Simulation summary

r²SCAN ΔSCF on r²SCAN+rVV10 geometries gives a surface F atom (bonded to Hf, and to Al of the adsorbate; 0.1 Å above the adsorbate-free surface's top heavy atom; one of 2 alike) beside reacted AlHMe2 (split into CH3Al (on F) and CH4 (with no bond to the surface)) on HfO2(-111) (monoclinic, fluorinated, F coverage 18.3 nm⁻²) (adsorption density 0.76 nm⁻²) (remark: its lab check passed, but had no case like this; the surface is metastable, as it has a lower form; other products may be lower) a core-level F 1s binding energy (from the vacuum level of the adsorbate-free surface, calibrated to one measured line) of 693.87 eV.